Within r2SCAN, Rh4Al [I4/m] is found to have a field gradient Vzz (Rh) of 2.95 ×10²¹ V/m², a field gradient's asymmetry (Rh) of 0.86, a field gradient Vzz (Al) of 0.38 ×10²¹ V/m², a field gradient's asymmetry (Al) of 0.00, a quadrupole coupling size (Al) of 1.34 MHz and a highest NQR line (Al) of 0.401 MHz.